DFT results

Crystal & Case & Theory & Remark & Maximum S²σ/τ at 300 K [×10¹⁰ W/(m K² s)] & Maximum S²σ/τ at 600 K [×10¹⁰ W/(m K² s)] & Maximum S²σ/τ at 900 K [×10¹⁰ W/(m K² s)] \\
\hline
skutterudite IrP$_3$ & electron transport & r²SCAN + SOC & The undoped crystal's own electrons and holes change the coefficient by 10 μV/K or more up to 10¹⁹ per cm³ at 600 K and up to 10²⁰ at 900 K, and the second set's often at heavier doping and lower temperature too. Those values, of which some even have their sign reversed, hang on the gap, and on giving electrons and holes the same relaxation time. r2SCAN usually makes a gap too narrow. HSE06 gives these bands a gap of 0.78 eV & 23 & 41 & 61 \\